Calculated properties

Calculations on V3Fe4Ga (space group Pmmm) with r²SCAN (remark: doubtful) yield a formation enthalpy of -0.06 eV atom⁻¹. With r²SCAN, we obtain for SrPtCuZn (space group R3m) a c<sub>13</sub> of 24.31 GPa, a c<sub>33</sub> of 97.06 GPa, a c<sub>44</sub> of 14.94 GPa, a VRH Poisson's ratio of 0.315, an isotropic aggregate V<sub>P</sub> of 3.582 km s⁻¹ and a polycrystalline shear wave velocity of 1.861 km s⁻¹.